DFT results

Formula	Case	Theory	Remark	Quadrupole coupling C_Q of ¹⁷O [MHz]
amorphous indium-gallium oxide (3:1 In:Ga)	O atom (bonded to 3 In; 2.50 Å from the defect) at an O vacancy holding two H (charge 0; as two H on metals; the missing O was bonded to 1 In and 2 Ga; nearest metals Ga at 1.9 Å, Ga at 2.0 Å, In at 2.3 Å, In at 3.2 Å and Ga at 3.2 Å)	LAK on r²SCAN geometries	such values missed their lab check; a learned potential made the glass	5.43